First-principles data

Formula & Symmetry & Theory & Result \\
\hline
Mg3HgO4 & Imm2 & PET-MAD-S 1.6+D3(BJ) (machine-learned potential) & Voigt–Reuss–Hill shear modulus 27.00 GPa; Young's modulus (Voigt–Reuss–Hill average) 75.47 GPa; Poisson's ratio (Voigt–Reuss–Hill average) 0.398; polycrystalline longitudinal elastic wave velocity v$_l$ 5.309 km s⁻¹; isotropic aggregate V$_S$ 2.189 km s⁻¹; Θ$_D$ (elastic) 318.3 K \\
orthorhombic CSi$_7$ & #38 & PET-OMAD-S (machine-learned potential) & Voigt–Reuss–Hill shear modulus 59.37 GPa; Young's modulus (Voigt–Reuss–Hill average) 148.7 GPa; Poisson's ratio (Voigt–Reuss–Hill average) 0.252; H$_V$ (empirical estimate) 8.965 GPa; polycrystalline longitudinal elastic wave velocity v$_l$ 8.447 km s⁻¹; isotropic aggregate V$_S$ 4.862 km s⁻¹ \\
ZrAuGa & F-43m & PBEsol & Voigt–Reuss–Hill shear modulus 52.70 GPa; Young's modulus (Voigt–Reuss–Hill average) 139.4 GPa; elastic constant C$_{11}$ 180.7 GPa; elastic constant C$_{12}$ 105.8 GPa; elastic constant C$_{44}$ 66.23 GPa \\
orthorhombic IrGa$_2$ & #71 & MACE-MPA-0 (machine-learned potential) & Voigt–Reuss–Hill shear modulus 51.57 GPa; Young's modulus (Voigt–Reuss–Hill average) 139.3 GPa; Poisson's ratio (Voigt–Reuss–Hill average) 0.351; polycrystalline longitudinal elastic wave velocity v$_l$ 4.256 km s⁻¹; isotropic aggregate V$_S$ 2.040 km s⁻¹; Θ$_D$ (elastic) 278.1 K \\
monoclinic Cd$_3$Hg$_3$Se$_2$Te$_4$ & #8 & PET-MAD-S 1.6 (machine-learned potential) & Voigt–Reuss–Hill shear modulus 12.79 GPa; Young's modulus (Voigt–Reuss–Hill average) 34.73 GPa; Poisson's ratio (Voigt–Reuss–Hill average) 0.357; polycrystalline longitudinal elastic wave velocity v$_l$ 2.935 km s⁻¹; isotropic aggregate V$_S$ 1.383 km s⁻¹; Θ$_D$ (elastic) 144.1 K \\
orthorhombic RuNiCu$_2$Al$_4$ & #47 & SevenNet-l3i5 (machine-learned potential) & Voigt–Reuss–Hill shear modulus 43.27 GPa; Young's modulus (Voigt–Reuss–Hill average) 117.1 GPa; Poisson's ratio (Voigt–Reuss–Hill average) 0.353; polycrystalline longitudinal elastic wave velocity v$_l$ 5.523 km s⁻¹; isotropic aggregate V$_S$ 2.634 km s⁻¹; Θ$_D$ (elastic) 373.8 K \\
orthorhombic MgZnSn$_2$O$_6$ & #44 & B3LYP & Voigt–Reuss–Hill shear modulus 28.36 GPa; Young's modulus (Voigt–Reuss–Hill average) 76.35 GPa; Γ-point frequency of the computational cell's topmost phonon branch 747.4 cm-1; energy of mixing ΔE$_{mix}$ (reference states: ZnSnO$_3$ and MgSnO$_3$, both in space group Amm2) 0.277 meV per atom; Poisson's ratio (Voigt–Reuss–Hill average) 0.346; polycrystalline longitudinal elastic wave velocity v$_l$ 5.416 km s⁻¹ \\
cubic HfGe & #225 & PET-OMAD-S (machine-learned potential) & Voigt–Reuss–Hill shear modulus 60.73 GPa; Young's modulus (Voigt–Reuss–Hill average) 156.2 GPa; elastic constant C$_{11}$ 306.1 GPa; elastic constant C$_{12}$ 29.07 GPa; elastic constant C$_{44}$ 32.35 GPa; Poisson's ratio (Voigt–Reuss–Hill average) 0.286 \\
tetragonal CuHg$_2$GaS$_4$ & #121 & PET-OMat-S (machine-learned potential) & Voigt–Reuss–Hill shear modulus 23.34 GPa; Young's modulus (Voigt–Reuss–Hill average) 61.83 GPa; elastic constant C$_{11}$ 76.02 GPa; elastic constant C$_{12}$ 47.85 GPa; elastic constant C$_{13}$ 49.77 GPa; elastic constant C$_{33}$ 82.10 GPa \\
trigonal NaSrScF$_6$ & #149 & PET-MAD-S 1.6 (machine-learned potential) & Voigt–Reuss–Hill shear modulus 23.10 GPa; Young's modulus (Voigt–Reuss–Hill average) 60.74 GPa; elastic constant C$_{11}$ 86.11 GPa; elastic constant C$_{12}$ 45.60 GPa; elastic constant C$_{13}$ 43.87 GPa; elastic constant C$_{33}$ 61.52 GPa \\
tetragonal MgCdGe$_2$P$_4$ & #82 & PET-OMat-S (machine-learned potential) & Voigt–Reuss–Hill shear modulus 34.34 GPa; Young's modulus (Voigt–Reuss–Hill average) 87.25 GPa; elastic constant C$_{11}$ 99.19 GPa; elastic constant C$_{12}$ 46.92 GPa; elastic constant C$_{13}$ 48.66 GPa; elastic constant C$_{33}$ 84.69 GPa \\
Na6OTe2 & Fm-3m & PBEsol & Voigt–Reuss–Hill shear modulus 11.22 GPa; Young's modulus (Voigt–Reuss–Hill average) 28.36 GPa; elastic constant C$_{11}$ 39.99 GPa; elastic constant C$_{12}$ 10.02 GPa; elastic constant C$_{44}$ 9.23 GPa \\